crystal, symmetry, case, method, remark, "relaxation volume at charge -2, Fermi level at the top of the valence band [Å3]", relaxation volume in charge state -2 with the Fermi level at the conduction band minimum [Å3], "linear strain dependence of the formation energy under in-plane biaxial tension on (001), defect charge -2, Fermi level pinned at the valence band edge [meV/%]", "strain derivative of the defect formation energy under uniaxial tension along [100], charge state -2, Fermi level at the VBM [meV/%]"
monoclinic HfO2, P21/c, "C on O's site next to Sr on Hf's site, in its lowest form at each charge", DD-r2SCAN, not checked against measurements, 17.6, 15.1, -342, -97